{"compound": "tetragonal SnTe2", "space_group": "I4/mcm", "method": "HSE06 hybrid DFT", "DOS within ~0.2 eV of E_F [states/eV per atom]": 0.045}
{"compound": "monoclinic TiMoNiAl5", "space_group": "P2", "method": "HSE06 hybrid DFT", "computed energy gap [eV]": 0.00}
{"compound": "tetragonal SrMgAuSi2", "space_group": "I-4m2", "method": "HSE06 hybrid DFT", "computed energy gap [eV]": 0.00}
{"compound": "orthorhombic AgH2OCl", "space_group": "Pmma", "method": "r2SCAN meta-GGA", "distance from Cl to its farthest first-shell neighbor [angstrom]": 2.230}
{"compound": "In2Al4P5Sb", "space_group": "P3m1", "system": "+0.5% biaxial strain in the (10-10) plane", "method": "r2SCAN meta-GGA", "average volume per atom [Å3/atom]": 23.7}
{"compound": "orthorhombic Zr3Ni4Ge4", "space_group": "Immm", "method": "SevenNet-l3i5 (machine-learned potential)", "E_f [eV per atom]": -0.76}
{"compound": "BiSF", "space_group": "P4/nmm", "system": "on the lattice of YSF", "method": "HSE06 hybrid DFT", "second-order elastic constant C33 [GPa]": 239.8, "second-order elastic constant C44 [GPa]": 42.08, "Poisson's ratio ν_H in the Hill approximation": 0.335, "longitudinal sound velocity v_l (polycrystalline) [km s⁻¹]": 5.114, "transverse wave speed c_T in a polycrystalline solid [km s⁻¹]": 2.547, "elastic Debye temperature θ_D [K]": 336.6}
{"compound": "tetragonal ZrPt8", "space_group": "I4/mmm", "method": "GFN1-xTB (tight binding)", "average volume per atom [Å3/atom]": 18.0}
{"compound": "monoclinic HfGeO4", "space_group": "Pc", "method": "SevenNet-0 (machine-learned potential)", "remark": "without LO-TO splitting", "maximum zone-center phonon frequency (no LO-TO splitting) [cm-1]": 748}
{"compound": "monoclinic Ag2PdAu9", "space_group": "C2/m", "method": "WC", "DOS within ~0.4 eV of E_F [states/eV per atom]": 0.311}
{"compound": "monoclinic MnFe4", "space_group": "C2/m", "system": "+2.4% isotropic strain within the (001) plane", "method": "DFT (PBEsol)", "net magnetic moment μ [μ_B/atom]": 1.89}
{"compound": "tetragonal LuCu4", "space_group": "I4/m", "method": "r²SCAN+rVV10", "E_f [eV per atom]": -0.13}